Computed values

Calculations on the WOF₄ + SiH₂Cl₂ → WH(O)F₃ + SiHCl₂F TS (ligand exchange, gas phase) (on the singlet potential energy surface) with ωB97X-V yield a length of the W-F bond being cleaved of 2.09 Å, a Mayer bond order for the W-F bond being cleaved of 0.42, a length of the Si-H bond being cleaved of 1.62 Å, a Mayer bond order for the Si-H bond being cleaved of 0.55, a forming W–H bond length of 1.91 Å and a Mayer bond order of the forming W-H bond of 0.38.
With ωB97X-D3(BJ), we obtain for the product complex for the gas-phase protonolysis reaction W(CH₃O)₂F₄ + CH₃OH → W(CH₃O)₃F₃ + HF (spin-zero state) a length of the W–F bond that is cleaved in the reaction of 3.86 Å, a Mayer bond order of the reaction's scissile W–F bond of 0.03, a length of the H–O bond that is cleaved in the reaction of 3.30 Å, a Mayer bond order of the reaction's scissile H–O bond of 0.00, a d(W–O) for the bond formed by the reaction of 1.84 Å and a Mayer bond order (MBO) of the W–O bond created during the reaction of 1.25.
Calculations on the initial complex formed between WOF₄ and CH₃SH in the gas phase before protolytic cleavage to WO(CH₃S)F₃ and HF (spin-zero state) with ωB97X-D3(BJ) yield a length of the W–F bond that is cleaved in the reaction of 1.86 Å, a Mayer bond order of the reaction's scissile W–F bond of 0.98, a length of the H–S bond that is cleaved in the reaction of 1.34 Å, a Mayer bond order of the reaction's scissile H–S bond of 0.95, a d(W–S) for the bond formed by the reaction of 2.81 Å and a Mayer bond order (MBO) of the W–S bond created during the reaction of 0.35.
With ωB97X-D3(BJ), we obtain for the transition state for the gas-phase protolysis reaction WOF₂I₂ + HI → WOFI₃ + HF (on the singlet potential energy surface) a length of the W-F bond being cleaved of 2.07 Å, a Mayer bond order for the W-F bond being cleaved of 0.56, a length of the H-I bond being cleaved of 1.72 Å, a Mayer bond order for the H-I bond being cleaved of 0.73, a forming W–I bond length of 2.94 Å and a Mayer bond order of the forming W-I bond of 0.47.